First-principles data

HfZrO4 in Pc, S on O's site, on the O site with 2 Hf + 1 Zr neighbours at a mean 2.11 Å, net spin 1 μB at charge +3 and 0 μB at charge +2, in a metastable form at charge +3 | HSE06 hybrid DFT (remark: one charge is never the lowest (negative U); from an extrapolated curve; such barriers missed their lab check, and real ones can be far lower) | classical barrier to electron trapping by the defect in charge state +3, from configuration-coordinate curves 2.15 eV
clean (110) face of GaAs, reaction Ga(CH3)3(g) → Ga(CH3)2* + CH3* (dissociative adsorption; Ga(CH3)2 goes to the P atom and CH3 to the Ga atom) at two bonded surface atoms (bare Ga and bare P), 1.35 nm² cell | r²SCAN+rVV10 | new Ga-P bond length in the product 2.34 Å | new C-Ga bond length in the product 1.97 Å
aqueous cleavage of the Sn-O bond of Sn(OH)3-OIn(OH)2(H2O) (a cluster model of an oxide of In, Ga, Zn or Sn, such as IGZO or ITO) by oxalic acid, 3 further explicit waters, etchant at 1 mol/L, a path on which the metal first binds the new group | PBE0-D3(BJ)/SMD//B3LYP-D4 (remark: this method missed its lab check; includes the metal's uptake of water; the metal may hold too few waters; forms with a further bridge, which can be much lower, were left out) | ΔG(separated reactants → reactant complex) at 25 °C -46.0 kJ/mol | G_rel of the 1st TS (forming Sn–O bond, 25 °C, zero at separated reactants) -36.8 kJ/mol | Gibbs free energy of the intermediate (bond intact, new non-water ligand on the metal) relative to the separated reactants at 25 °C -95.3 kJ/mol | Gibbs free energy of TS2 (Sn–O bond cleavage with H transfer) relative to the separated reactants at 25 °C -24.3 kJ/mol | ΔGPC relative to isolated reactants (T = 25 °C) -79.6 kJ/mol
zinc-blende GeSi, Ir on the Ge site (Ir_Ge), ordered model, neutral, 1 unpaired electron, 1e20 defects/cm³, 300 K, relaxation-time approximation | HSE06 (partly with r²SCAN force constants) + T-matrix and Boltzmann transport (remark: the same calculation in r2SCAN missed its lab check; leaves out scattering by the defect's spin or reorientation; from a small supercell, whose images affect the defect strongly; the real, disordered material conducts heat much less well) | cut-off frequency below which phonon modes account for 50% of the lattice heat conduction 2.8 THz | phonon MFP at 50% thermal conductivity accumulation 72 nm
an O vacancy in amorphous In-Ga-Zn oxide (In:Ga:Zn = 2:1:1), mean over samples | HISS + transition-state theory with r²SCAN prefactors (remark: a learned potential made the glass; not checked against measurements) | log10 of the defect diffusion coefficient in cm²/s for charge state +2 at 100 °C -20.7 | log10 of the defect diffusion coefficient in cm²/s for charge state +2 at 200 °C -16.5
bare Rh(111), surface Rh atom (bonded to 9 Rh, and to Si of the adsorbate; 0.1 Å above the adsorbate-free surface's top heavy atom) beside the adsorbed product of the step SiCl4 → SiCl3* + Cl*, coverage 1.01 per nm² | PBEsol ΔSCF on r²SCAN+rVV10 geometries (remark: its lab check passed, but had no case like this; the product may have lower forms) | Rh 3d5/2 core-level binding energy (CLBE, Fermi-level reference, aligned to one measured peak) 307.11 eV | rhodium 3d5/2 core-electron binding energy shift (ΔCEBE) from the same level in the substrate -0.10 eV
interstitial H in amorphous In-Sn-Zn oxide (In:Sn:Zn = 4:1:1), 150-atom sample no. 5, Fermi level at the conduction band minimum, against ½H2 | DD-PBE0 (remark: a learned potential made the glass; not checked against measurements; includes a lasting rearrangement of the glass) | energy of formation at the most favourable site as a hydroxyl group with two neighbouring trapped electrons (charge -1) -0.11 eV
NH₂/OH/NH-terminated a-Si₂N₂O (1.7, 3.4 and 3.4 groups/nm², respectively), etch step (*O)SiF3 + HF(g) → *OH + SiF4(g) (HF breaking the last Si-O back bond, with a neighbouring group of the surface as the proton's relay; once the site has reacted with 2 HF; the site also has a dative bond to *NH2), at the Si that starts bonded to F at 1.64, F at 1.64, F at 1.67, N at 1.74 and O at 1.77 Å, whose 1.77 Å bond breaks, 1.18 nm² cell | rev-vdW-DF2//r²SCAN+rVV10 (remark: not checked against measurements; a better way to the gas may need less; its edge-sharing tetrahedra may be unusually reactive; one patch of a glass that a learned potential made; one site of one small amorphous model; other bonds change too; the reference surface relaxed to a lower form; the surface is metastable, as it has a lower form) | desorption energy of the gas-phase product 0.21 eV
gaseous GeMe3(SiH3), name: trimethyl(silyl)germane | binary-encounter-Bethe (BEB) theory on G0W0 levels//ωB97X-D3(BJ) (remark: not checked against measurements) | total electron-impact ionization cross section Q_ion(10 eV) 0.0594 Å² | total electron-impact ionization cross section Q_ion(12 eV) 0.799 Å² | total electron-impact ionization cross section Q_ion(15 eV) 2.97 Å² | total electron-impact ionization cross section Q_ion(20 eV) 7.64 Å² | total electron-impact ionization cross section Q_ion(30 eV) 13.8 Å² | total electron-impact ionization cross section Q_ion(50 eV) 17.9 Å²
Ta-doped Σ9 (221)[11̄0] symmetric tilt grain boundary in fcc Ir, 1.13 solute atoms per nm² | DFT (PBEsol) (remark: the same calculation in r2SCAN missed its lab check) | minimum segregation energy over all sites, relative to the most stable bulk Ir site (negative if bound) -0.26 eV
an O vacancy with 2 N in place of 2 O beside it near the interface of amorphous HfO2 on amorphous In2O3, 0.0 Å into the amorphous HfO2 from interface 1 | r2SCAN meta-GGA (remark: one site in one model; involves a charge at which two N have bonded as N2 or its anion; the defect moves or rebonds away from this site; includes a wider rearrangement of the stack; an unsure charge correction; its depth differs with its charge; the same calculation in HSE06 missed its lab check) | thermodynamic transition level ε(+6/+5) relative to the valence band maximum of amorphous In₂O₃ 0.82 eV
(110) ZnF₂, reaction Zn* + 2 F* + Hdmae(g) → Zn vacancy + ZnF(dmae)(g) + HF(g) (dmae = 2-dimethylaminoethoxide) at a top Zn atom (originally bonded to 5 F), 1.65 nm² cell | RPBE//r²SCAN+rVV10 (remark: r2SCAN+rVV10 missed its lab check on which materials etch) | overall reaction energy per removed atom 1.79 eV
amorphous In-Ga-Zn oxide (In:Ga:Zn = 1:1:2), O atom (bonded to 2 Ga and 1 Zn; 3.04 Å from the defect) at an O vacancy holding one H (charge -1; as H on metal; the missing O was bonded to 1 In, 1 Ga and 2 Zn; nearest metals In at 1.6 Å, Ga at 1.6 Å, Zn at 2.5 Å, Ga at 2.9 Å and Zn at 2.9 Å) | r2SCAN meta-GGA (remark: not checked against measurements; a learned potential made the glass; metals trap two of the electrons, and in HSE06 such forms are almost never as stable as charge +1; without the cell's charged background, about 0.2 eV higher per unit of positive charge; with the core hole its sign may differ) | initial-state O 1s core-level binding energy shift relative to the O average in the defect-free film -0.17 eV | initial-state ΔBE(O 1s) vs. the same atom without the defect -0.23 eV
bixbyite indium sesquioxide, Mo-F pair (Mo_In–Fᵢ), charge +1, spin 1/2, on the In site with 6 O at a mean 2.19 Å, about C1 symmetry, nucleus: Mo with 6 O at 1.85 to 2.18 Å and 1 F at 2.07 Å, part of the defect and with the most spin | r²SCAN on HSE06 geometries | spin density integrated over the atom's Voronoi cell 0.813 electrons
monoclinic ZrO2 in P21/c, Al on Zr's site next to Al on Zr's site, charge -1, spin 1/2, about C1 symmetry, nucleus: Al with 4 O at 1.84 to 1.88 Å, part of the defect, 2.65 Å from the atom with the most spin | HSE06 hybrid DFT (remark: this charge is never the stable one; the isotropic part lacks core polarization) | smallest-magnitude principal value of the ²⁷Al hyperfine tensor -11.2 MHz | ²⁷Al principal hyperfine constant Aii (middle in magnitude) -12.1 MHz | largest-magnitude principal component of A(²⁷Al) -12.5 MHz
(101)-oriented α-cristobalite SiO₂ with 4.9 single surface silanol groups per square nanometer, etch step (*NH)Si(CH3)3 + HF(g) + H2O(g) → *NH2 + H2O(g) + SiF(CH3)3(g) (HF breaking the last Si-N back bond, with H2O as the proton's relay), 1.63 nm² cell | RPBE//r²SCAN+rVV10 (remark: not checked against measurements) | ΔE (separated reactants → separated products) -0.97 eV | rxn energy (sep. reactants → sep. products, best site found) -1.06 eV | reaction energy from separated reactants to adsorbed products -1.14 eV